First-principles data

YBiTe3 in R3m, sheet, 1 layer; PBE+D3(BJ); formation energy: -0.71 eV atom⁻¹
monoclinic MgZn2O3 in Cm, no. 8; SevenNet-l3i5 (machine-learned potential); formation energy: -1.84 eV atom⁻¹
rhombohedral VAlO3 in R-3, no. 148; vdW-DF2 (remark: doubtful: it includes the strain energy of another functional's geometry); formation energy: -2.90 eV atom⁻¹
Mg5ZnO6 in Cmmm; SevenNet-0 (machine-learned potential); formation energy: -2.50 eV atom⁻¹